Computed values

According to r2SCAN, an interstitial O₂ molecule in 5:1:6 amorphous In-Ga-Zn oxide (ratio In:Ga:Zn) (remark: a learned potential made the glass; not checked against measurements, and a related check on crystals missed) has a standard deviation over sites beside voids of the effective correlation energy U of 0.27 eV.